Calculated properties

Formula	Case	lab value	Functional	Electron effective mass m* [m_e]
InP (indium monophosphide)	(001) in-plane biaxial strain of -1.5%	unstrained InP (cubic, F-43m): electron mass = 0.08 m_e	DFT (LDA)	0.04